When IrSbTe (P213) (under biaxial strain of +1% in the (111) plane) is calculated with TM, the average electron effective mass is 0.74 m0. We ran MS1 on In2Ga2SSe5 (Cm) (remark: doubtful) and found that its average electron effective mass is 0.30 m0. When Cd2HgZnS4 (Pm) ((001)-plane biaxial strain: +3%, cell clamped out of plane) is calculated with GLLB-SC, the average electron effective mass is 0.14 m0. We ran r²SCAN+D3(BJ) on Bi3SbSTe5 (R3m) and found that its average electron effective mass is 0.20 m0. When C16H4F6P2O2 (P-1) is calculated with r²SCAN+D3(BJ), the average electron effective mass is 3.30 m0. When Ba3AsClBr2 (P4/mmm) is calculated with TM, the average electron effective mass is 0.39 m0. When Hf6N6TeS2 (P-31m) is calculated with DFT (r2SCAN), the average electron effective mass is 0.43 m0. When rock-salt AlN ([110] axis strained uniaxially by -3%) is calculated with WC (remark: doubtful), the average electron effective mass is 0.37 m0.